Calculated properties

## P4mm BaTiO3(001) slab between two SrO-terminated SrRuO3(001) electrodes held at the same potential, 17 cation planes thick, ending in TiO2, cubic perovskite SrRuO3 strained to fit the film, abrupt single-domain model, with Al in place of all the outermost cations at its top interface, polarized toward the top interface, at the interface that the polarization points toward
r2SCAN+rVV10 results
remark: not checked against measurements
area-normalised count of contacts from film aluminum to electrode strontium: 25.4 per nm²
smallest interatomic separation between film-side Al and electrode-side Sr: 3.29 angstrom
⟨d⟩ of Al(film)–Sr(electrode) contacts: 3.29 angstrom
area-normalised count of contacts from film barium to electrode strontium: 6.4 per nm²
smallest interatomic separation between film-side Ba and electrode-side Sr: 3.57 angstrom
⟨d⟩ of Ba(film)–Sr(electrode) contacts: 3.57 angstrom